* NaLaZr2O6 in P4/mmm: SevenNet-0 (machine-learned potential) G_H 69.59 GPa, modulus of elasticity (Hill average) 182.6 GPa, C11 286.3 GPa, C12 76.33 GPa, C13 106.7 GPa, C33 309.8 GPa
* SnWO5 in Pmn21, orthorhombic: SCAN (remark: doubtful: it includes the strain energy of another functional's geometry) E_f -1.94 eV atom⁻¹
* SnPbS2 in Imma, orthorhombic: MACE-MPA-0 (machine-learned potential) E_f -0.47 eV atom⁻¹
* BaTe2 (barium ditelluride) in I4/mcm, tetragonal, +2% biaxial strain in the (001) plane: r²SCAN hole effective mass (harmonic mean over directions) 0.433 mₑ, energy relative to the unstrained structure 6.001 meV atom⁻¹, average in-plane normal stress (+ tensile, − compressive) 1.239 GPa
* IrPd2Au3 in C2/m, monoclinic: GGA-PBEsol cell parameter a 9.343 Å, lattice constant b 2.795 Å, cell parameter along the c axis 8.024 Å, D_calc 17.45 g/cm³, mean nearest-neighbor separation 2.788 Å, angle between the a and c axes of the conventional cell 115.2 degrees
* Ta5NbN6 in Cm, monoclinic: PET-MAD-S 1.6 (machine-learned potential) E_f -1.30 eV atom⁻¹
* CaPrMn2O6 in Pmn21, orthorhombic: PBE+U (remark: 4f levels left out) calculated E_CBM − E_VBM over the mesh k-points only (may exceed the true E_g, taken as 0 if below 0.1 eV) 0.00 eV
* TiSiC2 in P3m1, -1% biaxial strain in the (0001) plane: r²SCAN minimum optical phonon frequency ω_min at the Γ point (imaginary modes negative) 60.80 cm⁻¹, ⟨ε_∞⟩ 11.38, orientationally averaged refractive index in the long-wavelength limit 3.373
* Cu3Ni3In2Sb2 in Pmm2, orthorhombic, -2.4% biaxial strain in the (001) plane: GGA-PBEsol energy relative to the unstrained structure 9.938 meV atom⁻¹, average in-plane normal stress (+ tensile, − compressive) -4.004 GPa
* MgV2O6 (magnesium metavanadate) in C2/m, monoclinic: GGA-PBE hole effective mass (harmonic mean over directions) 3.500 mₑ
* zinc-blende indium antimonide in F-43m, cubic, +1.6% uniaxial strain along [111], other dimensions held: GGA-PBEsol energy relative to the unstrained structure 2.107 meV atom⁻¹, axial stress under uniaxial loading (tensile positive) 1.220 GPa
* VCl2 (vanadium(II) chloride) in C2/m, monoclinic, -1% biaxial strain in the (001) plane: PBE+D3(BJ) (remark: doubtful) average electron effective mass 1.69 mₑ